[DFT-r2SCAN] Ge2 Pd3 Pt1 in C2/c: N(E) within ~0.4 eV of E_F = 0.202 states/eV per atom
[r2SCAN+rVV10] La2Pt3NiGa4 in P-4m2, neutral Ni-on-Pt antisite (4-fold site), 30-atom cell: N(E) within ~0.4 eV of E_F = 0.658 states/eV per atom
[rMS-RPBEl] HfPtPd2 in P4/mmm, Cu substituting for Pd, 25% Cu: N(E) within ~0.4 eV of E_F = 0.673 states/eV per atom
[DFT-PBEsol] Hf4 Ir4 Mo1 W3 Zr4 in P-43m: N(E) within ~0.4 eV of E_F = 0.785 states/eV per atom, HfZrMoIr–HfZrWIr mixing energy (F-43m endmembers as reference) = 0.450 meV atom⁻¹
[DFT-PBEsol] ScRh3Si7 in R-3c, In substituting for Si (9-fold site), 1 in 28: N(E) within ~0.4 eV of E_F = 0.138 states/eV per atom
[DFT-r2SCAN] Ag1 Au1 Cu12 Ga2 in Imm2: N(E) within ~0.4 eV of E_F = 0.264 states/eV per atom
[DFT-r2SCAN] Al1 Ga4 Mn1 in I4/mcm, neutral point defect Al_Mn, 24 atoms/cell: N(E) within ~0.4 eV of E_F = 0.382 states/eV per atom, spin polarization around the Fermi energy = -31.35 %, net magnetic moment of the simulation cell (spin only) = 5.532 μ_B, max. atomic spin moment m_s = 2.347 μ_B
[HISS] Ca2Ir4ZnP3 in P-4m2, neutral Zn-on-P antisite (5-fold site), 30-atom cell: N(E) within ~0.4 eV of E_F = 0.258 states/eV per atom
[DFT-HSE06] Au1 Pd2 Sn1 in P4/mmm, point defect Cd_Sn, 1 of 8 replaced: N(E) within ~0.4 eV of E_F = 0.346 states/eV per atom
[rMS-RPBEl] Ca4 H12 Rh3 in Im-3m, point defect N_H (1-fold site), 1 of 24 replaced (remark: doubtful): N(E) within ~0.4 eV of E_F = 0.091 states/eV per atom
[DFT-PBEsol] Co1 Ni6 Pt5 in Immm: N(E) within ~0.4 eV of E_F = 1.415 states/eV per atom, spin polarization around the Fermi energy = -41.34 %, isotropic shear modulus μ (Hill approximation) = 103.3 GPa, Young's modulus E in the Hill approximation = 272.2 GPa, max. atomic spin moment m_s = 1.923 μ_B, Poisson's ratio (Hill) = 0.317
[rMS-RPBEl] Ga3 Sb3 Sc10 in P-62m, neutral point defect Sc_Sb, 32 atoms/cell: N(E) within ~0.4 eV of E_F = 0.848 states/eV per atom
[HSE12] Hf1 Ni1 Ru1 Zn1 in Pmmm: N(E) within ~0.4 eV of E_F = 0.157 states/eV per atom, isotropic shear modulus μ (Hill approximation) = 84.68 GPa, Young's modulus E in the Hill approximation = 220.1 GPa, Poisson's ratio (Hill) = 0.300
[r2SCAN+rVV10] Hf1 Ni3 Zn2 in P-3m1, point defect In_Zn (next to 3 Hf, 8 Ni and 3 Zn), 1 of 12 replaced: N(E) within ~0.4 eV of E_F = 0.568 states/eV per atom
[DFT-r2SCAN] AlB2-type ScZn2, neutral point defect Va_Sc, 36 atoms/cell: N(E) within ~0.4 eV of E_F = 0.596 states/eV per atom
[r2SCAN+SOC] TiTaNbIr in F-43m: N(E) within ~0.4 eV of E_F = 0.778 states/eV per atom